According to SCAN, CdAlSbS (R3m) has a theoretical Eg^dir of 0.546 eV.